First-principles data

Compound	Case	Method	Remark	Fermi level, counted upwards from the conduction band minimum, at which the ion takes two electrons and parts into a neutral O vacancy and a distant ion (charge +1) [eV]
Cl on O's site in amorphous In-Ga-Zn oxide (In:Ga:Zn = 5:1:6)	at an O site originally bonded to Zn at 1.91 Å, Zn at 1.93 Å, Zn at 1.94 Å, Zn at 1.98 Å	HSE06 (relaxed in HSE06)	a learned potential made the glass; not checked against measurements; one site in one model	0.48
Cl_O defect in amorphous Ga₂O₃	in place of an O atom that had three Ga nearest neighbors at 1.90, 1.90 and 1.98 Å	HSE06 (relaxed in HSE06)	a learned potential made the glass; not checked against measurements; one site in one model	-0.23
a-InGaZnO (In:Ga:Zn = 3:1:1) with one O atom replaced by F	in place of an O atom that had three In nearest neighbors at 2.06, 2.06 and 2.17 Å	HSE06 (relaxed in HSE06)	a learned potential made the glass; not checked against measurements; one site in one model; it settled at another place or with other bonds; includes a lasting rearrangement of the glass	0.55
a-InGaZnO (In:Ga:Zn = 1:2:1) with one O atom replaced by Cl	O site, original bond lengths 1.99 Å (Zn), 2.16 Å (In), 2.18 Å (Ga), 2.23 Å (In)	HSE06 (relaxed in HSE06)	a learned potential made the glass; not checked against measurements; one site in one model; may include the glass's own relaxation	-0.15
one Cl atom replacing one O atom in a-InGaZnO₄ cooled at a rate of 3 K ps⁻¹	fourfold-coordinated O site, originally 1.85 Å from Ga, 1.96 Å from Zn, 2.16 and 2.38 Å from two In	HSE06	a learned potential made the glass; not checked against measurements; one site in one model	0.31
a-InGaZnO (In:Ga:Zn = 1:1:2) with one O atom replaced by F	on a threefold-coordinated O site with Zn (1.92, 1.95 Å) and In (2.11 Å) neighbors in the pristine host	DD-PBE0	a learned potential made the glass; not checked against measurements; one site in one model	-0.26
a-InGaZnO (In:Ga:Zn = 10:1:1) with one O atom replaced by F	in place of an O atom that had three In nearest neighbors at 2.09, 2.15 and 2.18 Å	HSE06	a learned potential made the glass; not checked against measurements; one site in one model	0.90
F-for-O substitution in amorphous Ga-Zn oxide with 1 Ga to every 1 Zn	site: O, original bond lengths: O–Ga 1.85 and 1.89 Å, O–Zn 2.12 and 2.25 Å	DD-PBE0	a learned potential made the glass; not checked against measurements; one site in one model	-0.27